DFT results

Q: What does PBE+D3(BJ) give for a sheet of tetradymite-type Sb2SeTe2 (R-3m) (1 layer)?
A: The E_vac − E_CBM is 4.19 eV.

Task: estimate the GGA-PBE result for a (100) slab of HInO2 (#31) (slab thickness = 5.0 Å).
Answer: E_vac − E_CBM 4.73 eV